Q: What does HSE06 give for C₁₄H₁₈Br₂At₂N₂ (space group P-1) (-1.5% uniaxial deformation along [100])?
A: The calculated direct band gap is 3.556 eV.